DFT results

- La27Ir17Si (space group P1, #1): r²SCAN density 9.68 g/cm³, energy above competing phases 28 meV/atom, cohesive energy 5.88 eV/atom, states at Fermi level 0.78 per eV per atom